Calculated properties

Q: What does PBEsol give for trigonal ordered LiBa₀.₅Ca₀.₅Sb [P3̄m1]?
A: The stiffness matrix element C33 is 62.28 GPa, the stiffness matrix element C44 is 30.23 GPa, the Poisson's ratio (Hill) is 0.185, the vL (polycrystal) is 4.127 km s⁻¹, the speed of sound (shear waves, polycrystal) is 2.565 km s⁻¹ and the Debye temperature ΘD from the average sound velocity is 280.3 K.

Task: estimate the PBEsol result for hexagonal NbV₃Hf₂N₆ [P6̄m2].
Answer: stiffness matrix element C33 658.3 GPa, stiffness matrix element C44 132.9 GPa, Poisson's ratio (Hill) 0.265, vL (polycrystal) 7.438 km s⁻¹, speed of sound (shear waves, polycrystal) 4.206 km s⁻¹ and Debye temperature ΘD from the average sound velocity 652.2 K

Q: What does PBEsol give for Hf2TiRh9 [P-3m1]?
A: The stiffness matrix element C33 is 483.5 GPa, the stiffness matrix element C44 is 115.9 GPa, the Poisson's ratio (Hill) is 0.276, the vL (polycrystal) is 5.781 km s⁻¹, the speed of sound (shear waves, polycrystal) is 3.217 km s⁻¹ and the Debye temperature ΘD from the average sound velocity is 438.1 K.

Task: estimate the vdW-DF3-opt1 result for Zr2N2O [I4/mmm].
Answer: stiffness matrix element C33 268.9 GPa, stiffness matrix element C44 16.76 GPa, Poisson's ratio (Hill) 0.388, vL (polycrystal) 6.938 km s⁻¹, speed of sound (shear waves, polycrystal) 2.967 km s⁻¹ and Debye temperature ΘD from the average sound velocity 383.3 K

Task: estimate the PBEsol result for tetragonal Al₃Cu₂Ti [P4/mmm].
Answer: stiffness matrix element C33 159.9 GPa, stiffness matrix element C44 101.3 GPa, Drude ħω_p (rms average over x, y and z) 4.693 eV, unscreened plasma energy in the basal plane 4.650 eV, c-axis Drude plasma frequency 4.777 eV and ρ0λ averaged over transport directions 12.32 10⁻¹⁶ Ω m²

Task: estimate the HISS+SOC result for BaZnOSe [P3m1].
Answer: stiffness matrix element C33 79.96 GPa, stiffness matrix element C44 26.74 GPa, Poisson's ratio (Hill) 0.316, vL (polycrystal) 4.121 km s⁻¹, speed of sound (shear waves, polycrystal) 2.137 km s⁻¹ and Debye temperature ΘD from the average sound velocity 251.1 K

Task: estimate the PBEsol result for tetragonal BaRbSb [P4/nmm].
Answer: stiffness matrix element C33 28.58 GPa, stiffness matrix element C44 5.20 GPa, Poisson's ratio (Hill) 0.309, vL (polycrystal) 2.591 km s⁻¹, speed of sound (shear waves, polycrystal) 1.362 km s⁻¹ and Debye temperature ΘD from the average sound velocity 123.6 K

Task: estimate the PBEsol result for Ta3Sb2 [R-3m].
Answer: stiffness matrix element C33 222.3 GPa, stiffness matrix element C44 32.89 GPa, Poisson's ratio (Hill) 0.354, vL (polycrystal) 4.012 km s⁻¹, speed of sound (shear waves, polycrystal) 1.908 km s⁻¹ and Debye temperature ΘD from the average sound velocity 232.6 K